Computed values

triclinic Sr3Ru3O13 (P-1) by r²SCAN (remark: with most of the surface rearranged) → area-weighted mean surface energy from the Wulff construction 0.22 J m-2, largest {hkl} Wulff area fraction 69 %, equilibrium morphology flatness 4.66, degree of elongation of the equilibrium particle shape 1.09, Wadell sphericity of the Wulff polyhedron 0.62, E_f of a 5 nm nanoparticle -1.641 eV per atom
beta-alumina-type KFe11O17 by r2SCAN+U → area-weighted mean surface energy from the Wulff construction 1.09 J m-2, equilibrium morphology flatness 1.04, degree of elongation of the equilibrium particle shape 1, E_f of a 5 nm nanoparticle -1.588 eV per atom
orthorhombic Li13Pd10H13 (Pmmm) by r²SCAN → area-weighted mean surface energy from the Wulff construction 0.41 J m-2, largest {hkl} Wulff area fraction 58 %, equilibrium morphology flatness 2.84, degree of elongation of the equilibrium particle shape 1.04, Wadell sphericity of the Wulff polyhedron 0.72, E_f of a 5 nm nanoparticle -0.351 eV per atom
monoclinic La2WO6 (P2_1/c) by r2SCAN+U → area-weighted mean surface energy from the Wulff construction 0.85 J m-2, largest {hkl} Wulff area fraction 16 %, equilibrium morphology flatness 1.11, degree of elongation of the equilibrium particle shape 1.05, Wadell sphericity of the Wulff polyhedron 0.94, E_f of a 5 nm nanoparticle -3.182 eV per atom
KHf2Se4 (Cmcm) by r2SCAN+rVV10 → area-weighted mean surface energy from the Wulff construction 0.43 J m-2, largest {hkl} Wulff area fraction 46 %, equilibrium morphology flatness 1.73, degree of elongation of the equilibrium particle shape 1.03, Wadell sphericity of the Wulff polyhedron 0.86, E_f of a 5 nm nanoparticle -1.388 eV per atom
orthorhombic LuPSe (Pnma) by r²SCAN → area-weighted mean surface energy from the Wulff construction 0.45 J m-2, largest {hkl} Wulff area fraction 52 %, equilibrium morphology flatness 2.62, degree of elongation of the equilibrium particle shape 1.02, Wadell sphericity of the Wulff polyhedron 0.76, E_f of a 5 nm nanoparticle -1.432 eV per atom
cubic MgSeO3·3H2O (P2_13) by r²SCAN → area-weighted mean surface energy from the Wulff construction 0.25 J m-2, largest {hkl} Wulff area fraction 100 %, equilibrium morphology flatness 1, degree of elongation of the equilibrium particle shape 1, Wadell sphericity of the Wulff polyhedron 0.90, E_f of a 5 nm nanoparticle -1.286 eV per atom
Zr2MoCN2 (I4/mmm) by r²SCAN → area-weighted mean surface energy from the Wulff construction 1.23 J m-2, largest {hkl} Wulff area fraction 59 %, equilibrium morphology flatness 1.41, degree of elongation of the equilibrium particle shape 1, Wadell sphericity of the Wulff polyhedron 0.80, E_f of a 5 nm nanoparticle -1.085 eV per atom